Simulation summary

ruthenium monosilicide (#221), (123)[11-1] shear loading, all other σij = 0 by r2SCAN → strain normal to the shear plane at 1.4% shear strain 0.3 %, strain normal to the shear plane at 3.5% shear strain 0.8 %, strain normal to the shear plane at 7% shear strain 1.7 %, strain normal to the shear plane at 10.5% shear strain 3.0 %
FeAl (Pm-3m), in shear on (110) along [001], other stresses relaxed by r2SCAN (remark: a lower, probably false magnetic state was set aside; run without spin, though a magnetic state lies lower at the highest stress; past the first instability in r2SCAN) → strain normal to the shear plane at 17.5% shear strain 4.0 %, strain normal to the shear plane at 21% shear strain 5.4 %, strain normal to the shear plane at 24.5% shear strain 6.8 %, strain normal to the shear plane at 28% shear strain 8.1 %, strain normal to the shear plane at 31.5% shear strain 9.4 %, strain normal to the shear plane at 35% shear strain 10.5 %
CdTe (F-43m), in biaxial tension in (110), equal strains in the plane, free along its normal by r2SCAN (remark: past the first instability in r2SCAN) → strain along the plane normal under 12% biaxial strain -6.7 %, strain along the plane normal under 14% biaxial strain -7.0 %, strain along the plane normal under 16% biaxial strain -7.0 %, strain along the plane normal under 18% biaxial strain -6.8 %
In2O3 (Ia-3), bixbyite-type structure, in shear on (011) along [11-1], other stresses relaxed by r2SCAN → strain normal to the shear plane at 21% shear strain -0.5 %, strain normal to the shear plane at 24.5% shear strain -0.3 %, strain normal to the shear plane at 28% shear strain 0.9 %
hafnium diboride (#191), AlB2-type crystal, [-12-10] shear loading on (10-10), cell otherwise free to relax by r2SCAN → strain normal to the shear plane at 19.9% shear strain 2.3 %, strain normal to the shear plane at 21% shear strain 2.5 %, strain normal to the shear plane at 21.9% shear strain 2.7 %, strain normal to the shear plane at 22.8% shear strain 3.0 %, strain normal to the shear plane at 24.5% shear strain 3.5 %
cobalt metal (#194), relaxed shear on the (0001) plane in the [1-100] direction at a fixed hydrostatic pressure of −2 GPa, stress and strain measured from equilibrium at that pressure by PBEsol → strain normal to the shear plane at 14% shear strain 0.5 %
GaSb (F-43m), in biaxial tension in (111), equal strains in the plane, free along its normal by r2SCAN → strain along the plane normal under 0.8% biaxial strain -0.3 %, strain along the plane normal under 2% biaxial strain -0.8 %, strain along the plane normal under 4% biaxial strain -1.6 %, strain along the plane normal under 6% biaxial strain -2.4 %, strain along the plane normal under 8% biaxial strain -3.2 %, strain along the plane normal under 10% biaxial strain -3.9 %
Ni3Sn4 (C2/m), Ni3Sn4-type structure, axes b < c < a, β = 105°, in shear on (001) along [010], other stresses relaxed by r2SCAN → strain normal to the shear plane at 1.4% shear strain 0.0 %, strain normal to the shear plane at 3.5% shear strain 0.0 %, strain normal to the shear plane at 7% shear strain 0.1 %, strain normal to the shear plane at 10.5% shear strain 0.1 %, strain normal to the shear plane at 14% shear strain 0.3 %, strain normal to the shear plane at 16.3% shear strain 0.4 %
indium monophosphide (#216), ordered alloy with boron at a site fraction x = 1/8 on the indium sublattice, neutral In7BP8 supercell, space group F-43m, (111)[11-2] shear, all other stress components relaxed by r2SCAN → strain normal to the shear plane at 21% shear strain -0.3 %, strain normal to the shear plane at 24.5% shear strain -0.5 %, strain normal to the shear plane at 28% shear strain -0.8 %, strain normal to the shear plane at 29.8% shear strain -0.9 %
copper monoiodide (#216), (111)[11-2] shear loading, all other σij = 0 by r2SCAN → strain normal to the shear plane at 21% shear strain -0.6 %, strain normal to the shear plane at 24.5% shear strain -0.8 %, strain normal to the shear plane at 28% shear strain -1.2 %, strain normal to the shear plane at 31.5% shear strain -1.5 %, strain normal to the shear plane at 35% shear strain -1.9 %, strain normal to the shear plane at 38.5% shear strain -2.3 %
iridium(IV) oxide (#136), rutile-type lattice, shear plane (010), shear direction [001], with relaxation of all other stresses by r2SCAN (remark: run without spin, though a magnetic state lies lower at the highest stress) → strain normal to the shear plane at 1.4% shear strain 0.0 %, strain normal to the shear plane at 3.5% shear strain 0.0 %, strain normal to the shear plane at 7% shear strain 0.2 %, strain normal to the shear plane at 10.5% shear strain 0.5 %, strain normal to the shear plane at 14% shear strain 0.8 %, strain normal to the shear plane at 17.5% shear strain 1.2 %
platinum dialuminide (#225), CaF2-type, under pure shear stress on (111) along [11-2] by r2SCAN (remark: past the first instability in r2SCAN) → strain normal to the shear plane at 17.5% shear strain -3.6 %, strain normal to the shear plane at 21% shear strain -5.4 %, strain normal to the shear plane at 24.5% shear strain -7.3 %, strain normal to the shear plane at 28% shear strain -9.4 %, strain normal to the shear plane at 31.5% shear strain -11.0 %, strain normal to the shear plane at 33% shear strain -12.0 %
vanadium(III) nitride (#225), (110)[1-10] shear loading, all other σij = 0 by r2SCAN (remark: in r2SCAN the structure is unstable, or nearly so, even before it's strained; run without spin, though a magnetic state lies lower at the highest stress) → strain normal to the shear plane at 21% shear strain 6.4 %, strain normal to the shear plane at 24.5% shear strain 8.5 %, strain normal to the shear plane at 28% shear strain 10.9 %